Simulation summary

LiAlI4 (lithium tetraiodoaluminate) (Pc, #7) by r²SCAN+rVV10 => magnetization M 0.00 μ_B/atom
Cu2RbTe2 (I4/mmm, #139) by r2SCAN => r2SCAN resistivity of a square wire of width 8 nm at 300 K 40.4 micro-ohm cm
AsCa4Cl5 (P-3m1, #164) by r2SCAN => average volume per atom 28.6 Å^3/atom
RhSiTh (P-6m2, #187) by r2SCAN => theoretical band-gap energy 0.00 eV
half-Heusler AuScSn (F-43m, #216) by r²SCAN+rVV10 => effective hole mass mh* along the direction of largest mass 0.50 m_0, energy separation between the highest and second-highest valence bands at the VBM k-point 0.00 eV, smallest splitting between the lowest and next conduction bands near the conduction band minimum 1.19 eV, smallest separation ΔE_min to the next band for near-edge hole states 0.00 eV, heavier-carrier mean m* 0.53 m_0, contrast between the preferred directions of electrons and holes 1.0
GePtZn (F-43m, #216) by PBE => enthalpy of formation -0.37 eV/atom
Hf2InNb (P4/mmm, #123) by the learned potential PET-MAD, at its own relaxed structure and not DFT's => MLIP-relaxed volume 20.86 Å^3/atom, MLIP formation energy (MLIP-relaxed structures) -0.160 eV/atom, energy relative to competing phases from a machine-learning potential at its own optimized geometries 14 meV atom⁻¹
As2CsRh2 (I4/mmm, #139) by r2SCAN => mean screening shift of the Rh 3d5/2 core level 0.25 eV
GeOsS (Pmn21) by r2SCAN => theoretical smallest direct band-gap energy Eg,dir 1.16 eV
LiTaO2 (P63/mmc) by HSE06 => magnetization M 0.00 μ_B/atom
AlCNSi (P3m1, #156) by r²SCAN+D4 => smallest separation ΔE_min to the next band for near-edge hole states 0.00 eV, lowest hole effective mass in any crystal direction 0.76 m_0, effective hole mass mh* along the direction of largest mass 5.00 m_0, energy separation between the highest and second-highest valence bands at the VBM k-point 0.00 eV
RbIO3 (rubidium iodate) (R3m, #160) by at 0 K, r²SCAN => largest component of the clamped Pockels tensor 8.15 pm/V, maximum clamped electro-optic figure of merit n³r 48.4 pm/V, maximum clamped EO figure of merit n³r/εr (εr in the field direction) 6.61 pm/V